Within DFT (r2SCAN), Fe2Yb2LiN3 in C2/c is found to have a calculated energy gap including spin-orbit interaction of 0.00 eV.

Within DFT (r2SCAN), SnLaSi in Cmcm is found to have a calculated energy gap including spin-orbit interaction of 0.00 eV.

In2Au3 in P-3m1 was studied in DFT (r2SCAN), where its calculated energy gap including spin-orbit interaction equals 0.00 eV.

Within hybrid DFT (HSE06), In4HgTe2Se in P2/m is found to have a calculated energy gap including spin-orbit interaction of 0.00 eV.

Within DFT (r2SCAN), Nb6InTe8 in P-6 is found to have a calculated energy gap including spin-orbit interaction of 0.00 eV.

Within r²SCAN+rVV10, PaCa2NaSe4 in P2/m is found to have a calculated energy gap including spin-orbit interaction of 0.00 eV.

BiPd2As in P2_1/c was studied in DFT (r2SCAN), where its calculated energy gap including spin-orbit interaction equals 0.00 eV.

SnIr2LaP in P4/nmm was studied in hybrid DFT (HSE06), where its calculated energy gap including spin-orbit interaction equals 0.00 eV.

Within DFT (r2SCAN), Ta2Sc2C3 in C2/m is found to have a calculated energy gap including spin-orbit interaction of 0.00 eV.

Within DFT (r2SCAN), YPd4Au7 in P-1 is found to have a calculated energy gap including spin-orbit interaction of 0.00 eV.

Ni3MgLa2Sb4 in P-4m2 was studied in DFT (r2SCAN), where its calculated energy gap including spin-orbit interaction equals 0.00 eV.

AgRh2Hf2 in P4/mbm was studied in DFT (r2SCAN), where its calculated energy gap including spin-orbit interaction equals 0.00 eV.

Mo3CsTe3 in P6_3/m was studied in hybrid DFT (HSE06), where its calculated energy gap including spin-orbit interaction equals 0.00 eV.

Within DFT (r2SCAN), Au5Rh2La5 in C2/m is found to have a calculated energy gap including spin-orbit interaction of 0.00 eV.

Hf2SbSe6 in C2/m was studied in r²SCAN+rVV10, where its calculated energy gap including spin-orbit interaction equals 0.00 eV.

PtPb2LiO6 in P2_1/c was studied in hybrid DFT (HSE06), where its calculated energy gap including spin-orbit interaction equals 0.00 eV.

SnPtSm in P-62m was studied in DFT (r2SCAN) (remark: 4f levels left out), where its calculated energy gap including spin-orbit interaction equals 0.00 eV.

Within r²SCAN+rVV10, MgLaSb2 in P4/nmm is found to have a calculated energy gap including spin-orbit interaction of 0.00 eV.

PtRhNiCr in Pmmm was studied in DFT (r2SCAN), where its calculated energy gap including spin-orbit interaction equals 0.00 eV.

Within hybrid DFT (HSE06), Ru2MgSb2 in I4/mmm is found to have a calculated energy gap including spin-orbit interaction of 0.00 eV.

YPt6Sb in P4/mmm was studied in hybrid DFT (HSE06), where its calculated energy gap including spin-orbit interaction equals 0.00 eV.

Within DFT (r2SCAN), CrW in Pm-3m is found to have a calculated energy gap including spin-orbit interaction of 0.00 eV.

Sn3Ti2 in Cmce was studied in DFT (r2SCAN), where its calculated energy gap including spin-orbit interaction equals 0.00 eV.

PtCa2As2 in C2/m was studied in hybrid DFT (HSE06), where its calculated energy gap including spin-orbit interaction equals 0.00 eV.

Within DFT (r2SCAN), Au2Y6C in P2_1/c is found to have a calculated energy gap including spin-orbit interaction of 0.00 eV.

Hg2KCsSb2 in P-3m1 was studied in r²SCAN+rVV10, where its calculated energy gap including spin-orbit interaction equals 0.20 eV.

CoSc4Sb in C2/c was studied in DFT (r2SCAN), where its calculated energy gap including spin-orbit interaction equals 0.00 eV.

Within DFT (r2SCAN), Mg3PtBi in P21/m is found to have a calculated energy gap including spin-orbit interaction of 0.00 eV.

IrCo2Ti3 in P-3m1 was studied in DFT (r2SCAN), where its calculated energy gap including spin-orbit interaction equals 0.00 eV.

Within DFT (r2SCAN), Ga8Cu4Yb in I4/mmm is found to have a calculated energy gap including spin-orbit interaction of 0.00 eV.

AuCaAs in P6_3/mmc was studied in hybrid DFT (HSE06), where its calculated energy gap including spin-orbit interaction equals 0.00 eV.

Within r²SCAN+rVV10, NpCs5Se6 in C2/m is found to have a calculated energy gap including spin-orbit interaction of 0.00 eV.